First-principles data

With PBE, we obtain for AlYO3(11-20) surface (space group P3m1, trigonal) (thickness t = 5.0 Å) a VBM depth below vacuum of 6.02 eV.